{"formula": "aqueous cleavage of the Si-O bond of Si(CH2NH2)(OH)2-OSiH3 (a cluster model of a low-k film or a silane's monolayer) by water", "case": "in neat water with 3 additional explicit waters, associative route", "xc": "PBE0-D3(BJ)/SMD//B3LYP-D4", "remark": "this method missed its lab check", "ΔGRC relative to isolated reactants (T = 25 °C) [kJ/mol]": -27.8, "ΔG‡(TS1) vs. separated reactants (Si–O formation + H transfer, 25 °C) [kJ/mol]": 26.0, "ΔG(separated reactants → intermediate adduct) at 25 °C [kJ/mol]": -7.4, "Gibbs free energy change ΔG on going from the separated reactants to the second TS (Si–O scission) at 25 °C [kJ/mol]": 16.4, "Gibbs free energy of the product complex relative to the separated reactants at 25 °C [kJ/mol]": -27.6}